* AlN (wurtzite), Ca content 8.33% and Hf content 8.33% of cation sites, (0001) epitaxial film, +2% biaxial strain, alloy modeled by one Al40Ca4Hf4N48 SQS: r²SCAN (remark: not checked against measurements) longitudinal sound velocity v33^D 8.57 km/s
* wz-Al0.67Sc0.33N with Ti and compensating vacancies on 12.5% and 4.17% of the cation lattice sites, respectively, fully relaxed, single Al24Sc16Ti6N48 SQS: r²SCAN longitudinal sound velocity v33^D 7.85 km/s
* wurtzite Al0.75Sc0.25N with 8.33% La on the cation sublattice, (0001) epitaxial film, -1% biaxial strain, alloy modeled by one Al32Sc12La4N48 SQS: r2SCAN+rVV10 (remark: not checked against measurements) longitudinal sound velocity v33^D 8.57 km/s
* wurtzite ZnO with 8.33% Be on the cation sublattice, (0001) epitaxial film, -2% biaxial strain, alloy modeled by one Zn44Be4O48 SQS: r²SCAN (remark: not checked against measurements) longitudinal sound velocity v33^D 7.02 km/s